Computed values

Formula  Symmetry  Case  Functional  Remark  Result
Ba2Pd3In  #166  V_Pd^×, periodic cell with 24 atoms  r²SCAN+SOC  -  DOS within ~0.4 eV of E_F 0.559 states/eV per atom
Pd16Al15Ir  #146  -  GGA-PBEsol  -  DOS within ~0.4 eV of E_F 0.375 states/eV per atom
Ca2Pd3AuSi4  P-4m2  Cd substituting for Au, 1 in 4  r²SCAN+SOC  -  DOS within ~0.4 eV of E_F 0.429 states/eV per atom
CaLa3Se4  #65  Se_i^×, periodic cell with 32 atoms  HSE  -  DOS within ~0.4 eV of E_F 0.342 states/eV per atom
ScZrRuGa  #99  Ti_Sc, 1/8 substitution  HSE  -  DOS within ~0.4 eV of E_F 0.278 states/eV per atom
PdPt3Ge2  #26  -  optB88-vdW  -  DOS within ~0.4 eV of E_F 0.208 states/eV per atom
Co2Ni3Cu2  #107  V_Co^× (next to 4 Co and 8 Ni), periodic cell with 35 atoms  r²SCAN+rVV10  -  DOS within ~0.4 eV of E_F 0.813 states/eV per atom; spin polarisation of the electronic states near the Fermi level -63.79 %; total spin moment per cell 26.82 Bohr magnetons; maximum site-projected spin moment 2.050 Bohr magnetons
MgIrRhAl  #216  -  HSE  doubtful  DOS within ~0.4 eV of E_F 0.195 states/eV per atom
RhCo2Ni3Al6  #38  -  GGA-PBEsol  -  DOS within ~0.4 eV of E_F 0.504 states/eV per atom
MgAu3Cu  #15  Pb_Mg, 1/6 substitution  OFR2  -  DOS within ~0.4 eV of E_F 0.286 states/eV per atom
Ru7CoAl8  #65  -  GGA-PBEsol  -  DOS within ~0.4 eV of E_F 0.741 states/eV per atom
purple plague (AuAl2)  #225  Ru_Au, 1/8 substitution  optB88-vdW  -  DOS within ~0.4 eV of E_F 0.350 states/eV per atom
YRhPt  #74  Rh_Pt^×, periodic cell with 36 atoms  HISS  -  DOS within ~0.4 eV of E_F 0.591 states/eV per atom
TiNiSb  #216  Bi_Sb, 1/8 substitution  r²SCAN  -  DOS within ~0.4 eV of E_F 1.144 states/eV per atom
Ti6Pb2O  #164  Ge_Pb, 1/6 substitution  HSE  -  DOS within ~0.4 eV of E_F 0.597 states/eV per atom
MoIr6Rh  P-6m2  neutral Ir vacancy (site 2 of 2), 24-atom cell  HSE12s  -  DOS within ~0.4 eV of E_F 0.764 states/eV per atom
Ag3AuIn8  Ibam  -  HSE  -  DOS within ~0.4 eV of E_F 0.321 states/eV per atom
Co3ZnC  #166  -  r²SCAN+rVV10  -  DOS within ~0.4 eV of E_F 0.730 states/eV per atom; spin polarisation of the electronic states near the Fermi level -59.75 %; maximum site-projected spin moment 1.504 Bohr magnetons
CaNi2RuO6  #146  -  optB88-vdW+U  doubtful  DOS within ~0.4 eV of E_F 0.548 states/eV per atom; spin polarisation of the electronic states near the Fermi level -29.38 %; maximum site-projected spin moment 1.604 Bohr magnetons
ZrFe12  #71  N_i^×, periodic cell with 26 atoms  r²SCAN  -  DOS within ~0.4 eV of E_F 0.509 states/eV per atom; spin polarisation of the electronic states near the Fermi level -31.97 %; total spin moment per cell 60.86 Bohr magnetons; maximum site-projected spin moment 2.903 Bohr magnetons
Ta4InSe4S4  #216  -  HSE  -  DOS within ~0.4 eV of E_F 0.521 states/eV per atom
NiAg4Al5  #6  In_Al (site 1 of 5), 1/20 substitution  BEEF-vdW  -  DOS within ~0.4 eV of E_F 0.310 states/eV per atom
Y3Cu8Ga  #8  -  HSE  -  DOS within ~0.4 eV of E_F 0.421 states/eV per atom
Cu3AsS4  I-42m  Hg substituting for Cu (site 1 of 2), 1 in 15  r²SCAN+rVV10  -  DOS within ~0.4 eV of E_F 0.208 states/eV per atom